Computed values

r²SCAN gives the chromium rhodium germanide Cr3Rh4Ge [I4/mmm, no. 139] an average partial charge on chromium by Bader partitioning of 0.89 e, an average partial charge on rhodium by Bader partitioning of -0.72 e and an average partial charge on germanium by Bader partitioning of 0.18 e. r²SCAN gives La2Pd2GeBi [P-6m2] a volume per atom of 25.2 Å^3/atom.